First-principles data

substrate-free HfO2 film with a thickness of 6 cation layers, cut parallel to the (011) plane of the polar Pca21 crystal, polar axis c, with 1 × (OH⁻ added on the positive face and H⁺ added on the negative face) per 37 Å² cell by r2SCAN+rVV10 (remark: not checked against measurements) → cation sublattice layer spacing L1–L2 (L1 at the positive face of the polarization P) 1.378 angstrom, cation sublattice layer spacing L2–L3 (L1 at the positive face of the polarization P) 1.979 angstrom, cation sublattice layer spacing L3–L4 (L1 at the positive face of the polarization P) 1.707 angstrom, cation sublattice layer spacing L4–L5 (L1 at the positive face of the polarization P) 1.884 angstrom, cation sublattice layer spacing L5–L6 (L1 at the positive face of the polarization P) 1.592 angstrom
bare TiN(100) surface, surface Ti atom (bonded to 5 N, and to F of the adsorbate; level with the adsorbate-free surface's top heavy atom; one of 4 alike) beside the adsorbed product of the step MoF6 → MoF5* + F*, coverage 0.86 per nm² by r2SCAN on r2SCAN+rVV10 geometries (remark: the program warned about the relaxation's electronic state; may be in another magnetic state; the product may have lower forms) → ground-state Bader charge of Ti 1.92 e, ground-state spin moment on the titanium atom 0.00 Bohr magnetons
bare C54-TiSi2(001), reaction HfCp2Me2 → Hf(C5H5)Me2* + C5H5* (HfCp2Me2 = bis(cyclopentadienyl)dimethylhafnium), 1.57 nm² cell, gas at 10 Pa by transition-state theory on optB88-vdW//r2SCAN+rVV10 (remark: r2SCAN+rVV10 missed its lab check on sticking probabilities; a lower, reacted state exists; other bonds change too; the saddle may be that of another motion; the slab has a lower form) → Arrhenius activation energy at 250 °C, relative to the adsorbed state 0.32 eV, log10 of the first-order rate constant for reaction of the adsorbed species, in s⁻¹, at 250 °C 7.7, log10 of the backward rate constant (s⁻¹) at 250 °C -0.6, log10 of forward reaction events per site per second at 250 °C, disregarding the reverse reaction 4.1
antipolar orthorhombic (Pbca) ZrO2 with Gd on 6.25% of the cation sites and compensating vacancies on 1.56% of the O sites, clamped to the polar phase's (111) plane at -3% biaxial strain, in its own lowest orientation, one quasi-random Zr30Gd2O63 cell by r2SCAN+rVV10 → mean Gd charge state from Bader partitioning, positive for electron loss 2.19 e, mean Zr charge state from Bader partitioning, positive for electron loss 2.68 e, mean O charge state from Bader partitioning, positive for electron loss -1.34 e
NH2-terminated GaN(0001) with NH3 replacing NH2 on one in four of the top Ga atoms, surface N atom (bonded to 2 H and Ga; accepting 2 H bonds from N, donating 2 H bonds to N; level with the surface's top heavy atom; one of 9 alike) by r2SCAN on r2SCAN+rVV10 geometries (remark: the slab has an unscreened polarization field) → ground-state Bader charge of N -1.38 e, atoms-in-molecules (AIM) charge on N with the core vacancy present and its charge counted -1.28 e, range of initial-state N 1s core-level shifts among like atoms (max − min) 0.36 eV
gaseous SiBr(NMe2)3 by PBE0-D3(BJ) → interatomic distance between the central silicon atom and the bromine atom of the ligand 2.273 angstrom, interatomic distance between the central silicon atom and the nitrogen atom of the ligand 1.701 angstrom, IAO charge on the central Si 1.36 e, net Bader charge on the Si center 3.06 e
the gas-phase dissociation AlMe2(SMe) → AlMe2 + SMe by r2SCAN-D4//ωB97X-D3(BJ) (remark: not checked against measurements) → BDE(0 K) 3.78 eV
rutile cell of 16 TiO2 formula units with 2 Ti replaced with Al and 1 O atom removed, lowest arrangement found, (101) film strained 50% of the way to the lattice of IrO2, space group P1, the ideal rutile cell's axes by DFT-PBEsol (remark: the same calculation in PBEsol on the r2SCAN+rVV10 structure missed its lab check; the rutile cell can't hold a distortion that may lower it; functionals give different space groups; for one orientation of the dopants) → optical dielectric constant ε_opt (E ∥ a) 6.25, high-frequency dielectric constant along b 6.15, clamped-ion dielectric constant in the c direction 7.59
zinc-blende SiGe (space group F-43m), interstitial Si, an ordered alloy, charge -1, spin 1/2, about C1 symmetry, nucleus: Si with 4 Ge at 2.40 to 2.41 Å, 2.96 Å from the atom with the most spin, mean of 2 alike by r2SCAN on HSE06 geometries (remark: the state is in doubt; probably depends on the cell's size) → net unpaired spin inside the atomic Voronoi polyhedron 0.032 electrons
reaction HF* → F* + H* on Si-terminated tetragonal MoSi2(112) precovered with 14.5 F per nm², 1.24 nm² cell by rev-vdW-DF2 (remark: this method missed its lab check on clean surfaces' barriers; the surface itself rearranges; the layer has a lower arrangement that the search missed; the layer rearranges into a higher form than its reference, and a lower one may exist; may include a further rebuilding of the surface) → reverse activation barrier from the separately adsorbed products 1.92 eV
HfCuSiAs (space group P4/nmm), r2SCAN structure by DFT-PBEsol → ballistic conductance per unit area across the (001) plane 0.144 ×10¹⁵ S/m², ballistic conductance per unit area across the (100) plane 0.322 ×10¹⁵ S/m², ballistic conductance per unit area across the (110) plane 0.280 ×10¹⁵ S/m², ballistic conductance per unit area across the (101) plane 0.307 ×10¹⁵ S/m², ballistic conductance per unit area across the (111) plane 0.274 ×10¹⁵ S/m²
ordered Hf0.5Zr0.5O2 (space group #7), C hopping between interstitial positions, an ordered alloy, path: the lowest for long-range travel along one line, charge -2 by DFT-PBEsol (remark: not checked against measurements) → diffusion barrier 1.34 eV
rutile SnO2 (space group P42/mnm), Li on Sn's site by r2SCAN with HSE06 band edges (remark: a further charge may be stable) → highest stable charge q 0.00 e, lowest stable charge state q -3 e
H atom transfer from adsorbed CH3CH2CH3 to the Si-terminated (112) surface of tetragonal WSi2, leaving CH3CHCH3* by rev-vdW-DF2 (remark: not checked against measurements) → reaction energy E_rxn, non-interacting separate adsorbates -0.88 eV
clean ruthenium (0001) surface, reaction MoO2Cl2 → MoOCl2* + O* at a full inhibitor layer of trimethoxy(propyl)silane (bound by Si(nPr)(OMe)3 → SiC6H15O3* + ½ H2; 1.9 per nm²), 1.57 nm² cell, gas at 10 Pa by transition-state theory on rev-vdW-DF2//r2SCAN+rVV10 (remark: not checked against measurements; from a constrained structure, not a true saddle; the adsorbed precursor is ionized, so this holds only at about one per cell; the inhibitors move aside, over an unknown barrier; the top may be a constrained point on the way into the layer; with estimated vibrations) → log10 of the first-order rate constant for reaction of the adsorbed species, in s⁻¹, at 400 °C 11.0, log10 of forward reaction events per site per second at 400 °C, disregarding the reverse reaction 3.6
gas-phase Si2Br6 fragmenting into SiBr3SiBr2 and atomic bromine, parent molecule: hexabromodisilane by ωB97M-V//ωB97X-D3(BJ) (remark: not checked against measurements) → BDE(0 K) 3.75 eV
heavily sulfur-doped GaN (P63mc, 2.78% of the nitrogen replaced, 1.2×10²¹ dopant atoms/cm³), periodic array of neutral dopants, at the undoped r2SCAN lattice, site symmetry 3m by DFT-r2SCAN (remark: not checked against measurements) → ⟨d_NN⟩ around S 2.245 angstrom, shortest nearest-neighbour bond length at the sulfur atom 2.239 angstrom, largest distance from S to a nearest neighbor 2.264 angstrom, distance of S from the ideal lattice position 0.03 angstrom, mean bond distance between the atom to be replaced and its first neighbours in the perfect host crystal 1.948 angstrom
gaseous IrO2Cl, name: chlorodioxoiridium by binary-encounter-Bethe (BEB) theory on Hartree-Fock orbitals with an ωB97M-V threshold (remark: not checked against measurements; its ionization threshold is unsure; Hartree-Fock's electronic state may differ from DFT's) → rate coefficient for ionization by electron impact (Maxwell–Boltzmann distribution, k_BT_e = 2 eV) 9.6e-17 m³/s, rate coefficient for ionization by electron impact (Maxwell–Boltzmann distribution, k_BT_e = 3 eV) 1e-15 m³/s, rate coefficient for ionization by electron impact (Maxwell–Boltzmann distribution, k_BT_e = 5 eV) 8.4e-15 m³/s, rate coefficient for ionization by electron impact (Maxwell–Boltzmann distribution, k_BT_e = 10 eV) 5.3e-14 m³/s
P21/c monoclinic phase of ZrO2 with Ca dopants at 3.12% of cation sites and charge-neutralizing O vacancies at 1.56% of sites, clamped to the polar phase's (001) plane at 0% biaxial strain, in its own lowest orientation, one quasi-random Zr31CaO63 cell by r2SCAN+rVV10 → density 5.757 g/cm³, ω_eff of the polar phonons 348 1/cm
SrNi2Ge (space group P63/mmc) by RPBE (remark: not checked against measurements) → a-axis ρ₀λ figure of merit in the constant-mean-free-path approximation 7.72 ×10⁻¹⁶ Ω m², product of bulk resistivity and electron mean free path for current along c, with constant mean free path 79.2 ×10⁻¹⁶ Ω m², product of bulk resistivity and electron mean free path, averaged over current directions, with constant mean free path 11.0 ×10⁻¹⁶ Ω m²
amorphous Al2O3 surface with OH at an areal density of 7.2 nm⁻², O atom (bonded to H and C; donating an H bond to O) of intact adsorbed acetic acid, coverage 0.90 per nm² by r2SCAN ΔSCF on r2SCAN+rVV10 geometries (remark: not checked against measurements; one small patch, and a learned potential made the glass; the surface is metastable, as it has a lower form) → O 1s core-level shift (CLS) from the O with H and C as bonded neighbors in an isolated AcOH molecule -1.01 eV, initial-state part of the O 1s shift (relative to O bonded to H and C in gaseous AcOH) 0.35 eV, final-state (screening) part of the O 1s shift (relative to O bonded to H and C in gaseous AcOH) -1.36 eV
CF2 adsorbed on hydroxylated hexagonal La2O3(0001), with 10.0 OH per nm², coverage 0.83 per nm², intact by r2SCAN+rVV10 (remark: not checked against measurements; one of several forms of this termination; the surface is metastable, as it has a lower form; at best metastable, as a reacted form is lower in r2SCAN+rVV10; a bond of the surface opens) → adsorption energy, negative when adsorption is favourable -1.77 eV
wurtzite GaN with Sc on 41.7% of the cation sites, (0001) film at +1% biaxial strain, one quasi-random Ga28Sc20N48 cell, single domain by DFT-r2SCAN (remark: not checked against measurements) → e33 2.28 C/m2, e31 -0.50 C/m2, e15 -0.16 C/m2, substrate-clamped piezoelectric coefficient (e31,f) -2.05 C/m2
RuAl (space group Pm-3m), Ru vacancy at the antiphase boundary on (112), with a shift of 1/2[11-1], after sliding sideways from the ideal structure by PBEsol on r2SCAN geometries (remark: not checked against measurements; may be too low, as whole planes slid) → E_seg at the site nearest the fault plane, negative for binding -0.117 eV
wurtzite CdSe (space group P63mc), Ag on Cd's site, with the pure elements as reservoirs by r2SCAN+rVV10 with HSE06 band edges (remark: not checked against measurements) → midgap formation energy 1.95 eV, ground-state defect charge for E_F − E_V = E_g/2 -1 e
the aqueous cleavage of the Si-N bond of Si(NHSiH3)2(OH)-NHSiH3 (a cluster model of silicon nitride) by water (helped by F⁻), 3 further explicit waters, etchant at 1 mol/L, associative path by LC-ωPBE-D3(BJ)/SMD//B3LYP-D4 (remark: this method missed its lab check; ωB97M-V's Si-N barriers are far below those from measured etch rates) → Gibbs free energy of activation ΔG‡ at 25 °C for the greatest climb from the reactants or any previously reached minimum 89.6 kJ mol⁻¹, base-10 logarithm of the per-bond Eyring rate in s⁻¹ at 25 °C and an etchant concentration of 1 mol L⁻¹ -2.9
clean copper (111) surface, reaction Ru(EtCp)(NC4H4) → Ru(NC4H4)* + EtCp* (Ru(EtCp)(NC4H4) = (ethylcyclopentadienyl)(pyrrolyl)ruthenium), 0.88 nm² cell, gas at 10 Pa by transition-state theory on rev-vdW-DF2//r2SCAN+rVV10 (remark: this method missed its lab check on sticking probabilities; a lower, reacted state exists; crowded by its periodic images; the product can fall back, so it assumes a further step that takes 1 s; the saddle may be that of another motion; with estimated vibrations) → log10 of the net rate per site in s⁻¹ at 150 °C, ignoring competing reactions -16.0, log10 of the net rate per site in s⁻¹ at 250 °C, ignoring competing reactions -13.3, log10 of the net rate per site in s⁻¹ at 350 °C, ignoring competing reactions -13.1, log10 of the net rate per site in s⁻¹ at 450 °C, ignoring competing reactions -13.1
amorphous InGaZnO4 of low density (5.24 g/cm³), In atom (neighbours O at 2.08, 2.12, 2.16, 2.16 and 2.22 Å; nearest metal Ga at 2.89 Å; 4.59 Å from the defect) at an O vacancy (charge +1; the missing O was bonded to 1 In and 2 Zn; nearest metals Zn at 2.0 Å, In at 2.2 Å, Zn at 2.9 Å, Ga at 3.1 Å and Ga at 3.3 Å) by HSE06 on r2SCAN geometries (remark: not checked against measurements; a learned potential made the glass; it may ionize in a larger cell; this method's Ga and In couplings were 30 to 70% too small in two measured radicals; the isotropic part lacks core polarization; this form is never the stable one in HSE06) → Fermi contact term for ¹¹⁵In 566 MHz, ¹¹⁵In hyperfine coupling tensor principal component (smallest in magnitude) 562 MHz, ¹¹⁵In A-tensor principal value (middle by absolute value) 562 MHz, principal value of A(¹¹⁵In) with the largest magnitude 576 MHz
baddeleyite (ZrO2), Fe_{Zr} center by DD-RSH-CAM → shortest Fe–O bond length, q = +2 1.92 angstrom, displacement of Fe from the lattice site in charge state +2 0.38 angstrom, shortest Fe–O bond length, q = +1 1.92 angstrom, displacement of Fe from the lattice site in charge state +1 0.31 angstrom, shortest Fe–O bond length, q = 0 2.01 angstrom, displacement of Fe from the lattice site in charge state 0 0.13 angstrom
the gas-phase dissociative ionization e⁻ + nBuSH → nPr⁺ (rearranged) + CH2SH + 2 e⁻, parent molecule: 1-butanethiol by PBE0-D3(BJ)//ωB97X-D3(BJ) (remark: not checked against measurements) → 0 K thermochemical limit for the reaction 10.57 eV
reaction Ni(iPr-amd)2(g) + 2 SiH3CH3(g) → NiSi2(s) + 2 CH3CH(CH3)NC(CH3)NC(CH3)CH3(g) + 3 H2(g) + 2 CH4(g), iPr-amd: N,N'-diisopropylacetamidinate by r2SCAN+rVV10//rev-vdW-DF2 (remark: this method missed its lab check, putting depositions too far uphill) → reaction energy from total electronic energies -0.90 eV, reaction free energy at 200 °C with each gas at 1 bar -3.77 eV, reaction free energy at 300 °C with each gas at 1 bar -4.30 eV, reaction free energy at 400 °C with each gas at 1 bar -4.83 eV
three-layer MoS2/WS2/WS2 vdW heterostack with MoS2 at the bottom and stacking order AbA-BaB-AcA, sites lettered from the bottom, anions in capitals, strained to a common lattice by HSE06 on r2SCAN+rVV10 geometries (remark: not checked against measurements) → calculated E_g 1.4 eV